DFT results

* SrCaMg4As2P2 (space group Cmmm, No. 65): r2SCAN50 (remark: doubtful: it includes the strain energy of another functional's geometry) mixing enthalpy with respect to Cmmm SrMg2AsP and Cmmm CaMg2AsP 1.376 meV atom⁻¹